DFT results

r2SCAN+rVV10 predicts that monoclinic LiCN5H2 (No. 14) has a magnetic moment of 0.0 μ_B/atom.
r²SCAN predicts that monoclinic Pd16B3 (No. 15) has a magnetic moment of 0.0 μ_B/atom.
r²SCAN gives trigonal Ba6CuAg (No. 163) a magnetic moment of 0.0 μ_B/atom.
r2SCAN0 gives orthorhombic LiCa24Mg7O32 (No. 69) a magnetic moment of 0.0 μ_B/atom.